DFT results

crystal, space group, theory, deformation potential constant E_1 for electrons [eV]
Cu₂BeSnTe₄, I4̄, "strained cells' levels (r2SCAN, without spin-orbit coupling)", 3.5
AgGaSnSe₄, I4̄, "strained cells' levels (r2SCAN, without spin-orbit coupling)", 3.1